Calculated properties

r2SCAN+rVV10 run on Hg₃AsS₄Cl (space group #186) finished: volume per atom = 24.1 Å³ per atom
r2SCAN+U+rVV10 run on SnVF4 (space group P21/c) finished: volume per atom = 14.3 Å³ per atom
r2SCAN+U run on Mg₄MnO₅ (space group #13) finished: volume per atom = 9.6 Å³ per atom
DFT-r2SCAN run on Mn2Ni3Si3 (space group Pbam) finished: volume per atom = 11.4 Å³ per atom
r2SCAN+rVV10 run on PtGa₂SiS₆ (space group #2) finished: volume per atom = 21.2 Å³ per atom
r2SCAN+rVV10 run on Cu₂Hg₂O₅ (space group #2) finished: volume per atom = 14.0 Å³ per atom
DFT-HSE06 run on Tl2Ti2O7 (space group Fd-3m) finished: volume per atom = 11.6 Å³ per atom
r2SCAN+U run on CoFeSc₂GaO₇ (space group #186) finished: volume per atom = 11.3 Å³ per atom